Formula & Space group & Functional & Remark & Mixing enthalpy with respect to Cmmm Co$_{3}$Ni$_{5}$ and Cmmm Fe$_{3}$Ni$_{5}$ [meV/atom] \\
\hline
Fe$_{2}$CoNi$_{5}$ & Cmmm & optB88-vdW & doubtful: it includes the strain energy of another functional's geometry & -34.52 \\